DFT results

[OFR2] TiMo3S8 (Pmm2), neutral O interstitial, 24-atom cell: density of states within about 0.4 eV of the Fermi level = 0.235 states/eV per atom